Simulation summary

[r²SCAN+rVV10] GeCl₃F₃Si in No. 12: mean electron mass = 0.83 m_e
[optB88-vdW] wurtzite cadmium selenide in No. 186, uniaxial [11̄00] strain of +2.4%: mean electron mass = 0.05 m_e; vs expt.: unstrained CdSe (P63mc): electron mass 0.13 m_e (at Γ)